α-cristobalite SiO2(101) with 4.9 single silanols per nm², band of the Si-O stretch of OH bonded to Si (mixed with the motion of the slab's own bonds; 4 modes per cell) at the reacting site after the step O-H* + SiMe3Cl → O-SiMe2Cl* + CH4, 1.6 nm² cell by PBEsol (remark: not checked against measurements; the product may have lower forms) => infrared intensity (per cell, field normal to the surface) 69 km/mol
otherwise H-terminated Si(110), band of the bend of SiH bonded to three Si (8 modes per cell) beside the reacting site before the step SnCl4(g) → SnCl3* + Cl* (at two bonded surface atoms (bare Si and bare Si)), 1.3 nm² cell by PBEsol (remark: not checked against measurements; rough, from few k-points) => infrared intensity (per cell, summed over both in-plane directions) 2200 km/mol